With B3LYP-D4/C-PCM, we obtain for the first transition state in the aqueous cleavage of the Si-Si bond of Si(SiH3)(SnH3)(OH)-SiH3 (a cluster model of SiGeSn) by F⁻ (3 further explicit waters, etchant at 1 mol/L, associative path; at this point: Si-F forms) a Si–Si(leaving group) distance of 2.346 Å, an abs(ν$_{imag}$) of 116 cm^-1, a length of the partially formed Si-F bond of 2.173 Å and an angle between the forming bond and the leaving-group bond of 80 °.